Formula  Space group  Functional  Result
Nd2MgSnO6  P21/c  r2SCAN  field gradient Vzz (Mg) 0.181 ×10²¹ V/m²; field gradient's asymmetry (Mg) 0.73; quadrupole coupling size (Mg) 0.873 MHz; highest NQR line (Mg) 0.241 MHz; field gradient Vzz (Sn) -2.04 ×10²¹ V/m²; field gradient's asymmetry (Sn) 0.69
Mg3In4Ga2  C2/c  r2SCAN  formation energy -0.06 eV per atom